{"compound": "cubic Sr3MgO", "space_group": "#221", "method": "GGA-PBEsol", "minimum optical phonon frequency ω_min at the Γ point (imaginary modes negative) [1/cm]": 88.81, "electron-phonon coupling parameter": 0.256, "electronic mean free path ℓ at 300 K [nm]": 6.643}